N2H4 adsorbed on Ir(111) precovered with 1.2 (MeCp) per nm² (1.61 nm² cell) was studied in optB88-vdW//rev-vdW-DF2 (remark: the same calculation in rev-vdW-DF2 missed its lab check on clean surfaces), where its binding energy to the surface (negative if bound) equals -1.41 eV.